Computed values

Compound	Symmetry	Case	Functional	Remark	Result	observed
2H-WTe₂	-	+1.5% uniaxial deformation along [11-20]	LDA	-	calculated band gap E_g 0.82 eV	WTe2 (1T', 6-layer polytype): band gap 0.06 eV (quantum spin Hall monolayer on bilayer graphene/6H-SiC, scanning tunneling spectroscopy)
SrCoZnGa₂	P4/mmm	-	HSE06	doubtful: it includes the strain energy of another functional's geometry	enthalpy of formation -0.19 eV atom⁻¹	-